Simulation summary

With rev-vdW-DF2, we obtain for an ordered monolayer of the carboxylic acid C13H23F3O2 (R-COOH → RCOO* + ½ H2, R = 12,12,12-trifluorododecyl) on clean Pt(111) single-crystal surface (3.75 molecules/nm², 1 per cell) (remark: this kind of calculation missed its lab check) a monolayer thickness (from the uncoated surface's top atom to the molecules', not counting H) of 14.6 Å. With transition-state theory with Eckart tunneling on r2SCAN-D4//ωB97X-D3(BJ), we obtain for the gas-phase oxidative addition of SiH<sub>2</sub>Cl<sub>2</sub> to Pt(CH<sub>3</sub>)<sub>2</sub>(CO) to form Pt(SiH<sub>2</sub>Cl)(CH<sub>3</sub>)<sub>2</sub>Cl(CO) (remark: the same calculation in ωB97M-V missed its lab check on rates; overstated, as the saddle lies below the reactants; may be far slower at low pressure) a log10 of the rate constant in cm³ molecule⁻¹ s⁻¹ (100 °C, high-pressure limit) of -12.8, a log10 of the rate constant in cm³ molecule⁻¹ s⁻¹ (200 °C, high-pressure limit) of -13.4, a log10 of the rate constant in cm³ molecule⁻¹ s⁻¹ (300 °C, high-pressure limit) of -13.8 and a log10 of the rate constant in cm³ molecule⁻¹ s⁻¹ (400 °C, high-pressure limit) of -14.0. Calculations on the reaction O-H* + Si2H6 → O-SiH3* + SiH4 (first ligand exchange) on hydroxylated monoclinic-phase HfO<sub>2</sub>(-111) at 2.3 terminal plus 2.3 bridging OH per nm² (lateral cell size 1.31 nm²) with transition-state theory on HSE06-D3(BJ)//r2SCAN+rVV10 (remark: r2SCAN+rVV10 missed its lab check on barriers) yield a log10 of the rate constant of crossing the barrier in s⁻¹ (from the adsorbed state, 300 °C) of 5.4 and a log10 of the rate constant of crossing the barrier in s⁻¹ (from the adsorbed state, 400 °C) of 6.4. Calculations on the reaction HF(g) → F(surface) + 1/2 H2(g) on F/c-TaN(100) (cubic phase) with 10.4 F atoms nm⁻² adsorbed on the originally clean surface (A = 0.77 nm² per surface cell) with rev-vdW-DF2//r2SCAN+rVV10 (remark: not checked against measurements; r2SCAN+rVV10's magnetism here may be an artefact; the starting surface has a lower form) yield a mean reaction energy (from zero up to this coverage) of -1.70 eV. With optB86b-vdW on r2SCAN geometries, we obtain for Zr diffusing by the vacancy mechanism in ruthenium aluminide (space group Pm-3m) (starting from Zr_Ru + V_Ru, lowest-energy pair with Zr moved to the Al site) (remark: not checked against measurements; an upper bound; activation energies built on it missed their lab check) a migration barrier (in all three dimensions) of 2.44 eV and a top of the highest hop in which the guest moves (above the lowest guest-vacancy pair) of 1.52 eV. With r2SCAN+rVV10, we obtain for the reaction Si-O + H2S → Si-SH + H-O of one molecule with one Si-O bond in low-k organosilicate glass (SiCOH) with a 1:1 CH3:Si ratio (Si<sub>22</sub>C<sub>22</sub>O<sub>33</sub>H<sub>66</sub> supercell) (at one 1.65 Å bond picked for a low product, with the attacked Si bonded to 3 O and 1 C, and the leaving O to 2 Si at an angle of 128° to the bond, in the product) (remark: the glass is a bond-switching model) a Bader charge of the attacked Si of 3.02 e, a Bader charge of the leaving O of -1.46 e, a Bader charge of the molecule's S of -0.71 e and a Bader charge of the transferred H of 0.63 e. With ωB97X-D3(BJ), we obtain for the gas-phase proton-transfer reaction Ti(CH<sub>3</sub>)Cl<sub>3</sub> + N<sub>2</sub>H<sub>4</sub> → Ti(NH<sub>2</sub>NH)Cl<sub>3</sub> + CH<sub>4</sub> a Ti-C distance (reacting bond in the first reactant) of 2.01 Å, a Ti-C Mayer bond order (reacting bond in the first reactant) of 1.20, a Hirshfeld charge on the Ti in the first reactant of 0.45 e, a H-N distance (reacting bond in the second reactant) of 1.02 Å and a H-N Mayer bond order (reacting bond in the second reactant) of 0.99. Calculations on TiCpCl3 adsorbed on Si/Ti-terminated Ti5Si3(0001) with optB88-vdW//rev-vdW-DF2 (remark: the same calculation in rev-vdW-DF2 missed its lab check; the program warned about an electronic state) yield an adsorption energy (negative if bound) of -2.60 eV and a formation energy (against Ti(s), CH4(g), HCl(g) and H2(g)) of -1.70 eV. Calculations on an O atom (in C4H10GaO3; bonded to C and O) of the adsorbed product of the step O-GaEt2* + O3 → O-GaEt(CH2CH2-OOOH)* (earlier: GaEt3 binds at O-H and loses Et as C2H6) on hydroxylated (010) face of beta-Ga<sub>2</sub>O<sub>3</sub> bearing 5.8 terminal and 5.8 bridging OH groups per square nanometer (areal coverage of 0.73 per square nanometer) with r2SCAN+rVV10 (remark: the product may have lower forms) yield a bond length O-C of 1.45 Å, a bond length O-O of 1.46 Å and a height above the adsorbate-free surface's top heavy atom of 0.5 Å. Calculations on the vapor-phase reaction CpNi(allyl) + BCl<sub>3</sub> ⟶ CpNiCl + BCl<sub>2</sub>CH<sub>2</sub>CHCH<sub>2</sub> with ωB97M-V//ωB97X-D3(BJ) (remark: spin-contaminated) yield a Eckart tunneling factor at the highest transition state (100 °C, singlet path) of 1, a Eckart tunneling factor at the highest transition state (200 °C, singlet path) of 1, a Eckart tunneling factor at the highest transition state (300 °C, singlet path) of 1 and a Eckart tunneling factor at the highest transition state (400 °C, singlet path) of 1. Calculations on interstitial O near the interface of SiO<sub>2</sub> on Si<sub>0.5</sub>Ge<sub>0.5</sub>(001) strained to Si (1.7 Å into the Si<sub>0.5</sub>Ge<sub>0.5</sub> from interface 1, 2 Si neighbours at charge 0, 3 Si at charge -2) with DFT-HSE06 (remark: one site in one model; a metastable level; its depth differs with its charge; this method missed its lab check; includes rebonding) yield a vertical level above valence band of Si0.5Ge0.5 (charge -1 to -2) of 0.95 eV, a relaxation energy after the vertical transition (charge -1 to -2) of 0.44 eV and a mass-weighted displacement ΔQ between the charge states (-1/-2) of 5.1 amu^½ Å. With r2SCAN+rVV10, we obtain for polar Pca2₁ HfO<sub>2</sub> with cation-site fractions of 12.5% Sc and 6.25% W (no applied stress, one quasirandom Hf<sub>26</sub>Sc<sub>4</sub>W<sub>2</sub>O<sub>64</sub> supercell, single-domain homogeneous reversal, Pbcm-mediated, O crossing from one side of the cation planes to the other) a volume per cation site (at the transition state) of 32.07 Å³ and a calculated band gap (at the transition state) of 2.55 eV. With DFT-r2SCAN, we obtain for an O atom (bonded to 2 In and 2 Ga; 2.99 Å from the defect) at interstitial H (charge -1; as H on metal; nearest metals Ga at 1.8 Å, In at 1.9 Å, Ga at 2.5 Å, Ga at 2.9 Å and Ga at 3.1 Å) in amorphous ternary oxide containing indium and gallium in a mole ratio of 2 to 1 (remark: such values missed their lab check; a learned potential made the glass; usually not the lowest form at this charge; the sign means little, as η is near 1) a quadrupole coupling C_Q of ¹⁷O of -1.30 MHz and a field-gradient asymmetry η of 0.93. With r2SCAN ΔSCF on r2SCAN+rVV10 geometries, we obtain for a surface Ti atom (bonded to 6 N, and to N of the adsorbate; 0.8 Å below the adsorbate-free surface's top heavy atom) beside adsorbed atomic N on TiN(111) with a complete NH monolayer at the would-be N positions (areal coverage of 1.08 per square nanometer) (remark: its lab check passed, but had no case like this; an idealized termination; a bond of the surface opens) a core-level Ti 2p3/2 binding-energy shift (relative to the substrate's own line) of 0.24 eV, an initial-state part of the Ti 2p3/2 shift (relative to the substrate's own line) of -0.06 eV and a final-state (screening) part of the Ti 2p3/2 shift (relative to the substrate's own line) of 0.30 eV. Calculations on the reaction In(CF3COO)3* → In vacancy + In(CF3COO)3(g) at a top In atom (originally bonded to 6 F) on InF<sub>3</sub>(01-12) surface (A = 1.17 nm² per surface cell) with rev-vdW-DF2//r2SCAN+rVV10 (remark: not checked against measurements; a state may be metastable) yield a desorption energy of the etch product of 3.24 eV. Calculations on the B<sub>N</sub> defect in c-boron nitride (total magnetic moment 1 μB for q = -1 and 0 μB for q = -2) with HISS + one-dimensional multiphonon theory with HSE06 coupling (remark: such values missed their lab check badly, and real capture can be far faster) yield a direct multiphonon capture cross-section at 300 K (electron capture at charge -1) of 4.1e-22 cm². With DFT-r2SCAN, we obtain for Zn segregated at the Σ5 (210)[001] symmetric tilt grain boundary in bcc W (replacing the most tightly squeezed tungsten atom, one solute atom for every 0.90 nm²) (remark: this method missed its lab check) a segregation energy from a substitutional site in bulk W (negative if bound) of -0.68 eV. Calculations on GaAlAs2 (P-4m2) with Mg on 6.25% of the Al sites (6.8×10²⁰ cm⁻³) (ordered alloy, periodic array of neutral dopants, at the undoped r2SCAN lattice, no spin-orbit coupling) with TASK on r2SCAN geometries (remark: the same calculation in HSE06 missed its lab check) yield an optical effective mass (undoped host with as many holes in rigid bands) of 0.479 m_e and a unscreened plasma energy (undoped host with as many holes in rigid bands) of 1.40 eV. With ωB97M-V/SMD//B3LYP-D4, we obtain for the second intermediate in the aqueous cleavage of the Sn-O bond of SnF3-OSi(OH)3 (a cluster model of a silicate of Sn) by HCl (3 further explicit waters, etchant at 1 mol/L, its parts already together, a path on which the metal first binds the new group; at this point: with the bond whole and a new group other than water on the metal) a Sn-O Wiberg bond order (bond to the leaving group) of 0.35, an intrinsic atomic orbital charge on the central Sn of 1.96 e, an intrinsic atomic orbital charge on the leaving O of -0.89 e and a Sn-Cl Wiberg bond order (new bond) of 0.74. Calculations on V_O + H near the interface of a-HfO<sub>2</sub> on a-Al<sub>2</sub>O<sub>3</sub> (depth in a-HfO<sub>2</sub> = 5.5 Å, relative to interface 1) with HISS (remark: one site in one model; shallow levels aren't counted; the passivant doesn't stay bonded at the defect; includes a wider rearrangement of the stack) yield a stable charge with the Fermi level at the VBM of amorphous HfO2 of 3 e and a stable charge with the Fermi level at the CBM of amorphous HfO2 of 1 e. With r2SCAN-D4//ωB97X-D3(BJ), we obtain for the gas-phase dissociative ionization e⁻ + SbMe2(tBu) → SbMe(tBu)⁺ + CH3 + 2 e⁻ (remark: not checked against measurements) a thermochemical threshold energy at 0 K of 9.50 eV. With PBEsol on HSE06 geometries, we obtain for the Os<sub>Si</sub> defect in β-silicon nitride (charge +2, spin 1, about Cs symmetry, nucleus: Os with 4 N at 1.81 to 1.89 Å, part of the defect and with the most spin) (remark: transition-metal guests' couplings missed their lab check; the ground state is unsure; much of the isotropic part may be the PAW potential's error; the PAW potential made test molecules' isotropic parts too large; the orbital term is left out, and may be large; the isotropic part lacks core polarization) an isotropic ¹⁸⁹Os hyperfine coupling a of -149 MHz. Calculations on an ordered monolayer of the carboxylic acid C12H22O2 (R-COOH → RCOO* + H*, R = undec-10-enyl, H* on a surface anion) on bare TiO<sub>2</sub>(110) in the rutile structure (2.61 molecules/nm², 1 per cell) with optB88-vdW on rev-vdW-DF2 geometries (remark: this kind of calculation missed its lab check; sensitive to the slab's thickness; such changes were mostly too negative) yield a change in work function on coating (the step in the vacuum level, with no band bending) of -1.40 eV. Calculations on B on Mg's site next to Na on Mg's site in MgO (space group Fm-3m) (charge +1, spin 1/2, about C1 symmetry, nucleus: O with 6 Mg at 2.10 to 2.17 Å, 2.68 Å from the atom with the most spin) with DFT-HSE06 yield an isotropic ¹⁷O hyperfine coupling a of -18.1 MHz, an axial ¹⁷O hyperfine coupling b (A∥ = a + 2b) of -22.3 MHz, a quadrupole coupling eQVzz/h of ¹⁷O of -2.53 MHz, a field-gradient asymmetry η of 0.22, a net spin on the atom (in its Voronoi cell) of 0.133 electrons and a net s spin on the atom (in its PAW sphere) of 0.003 electrons.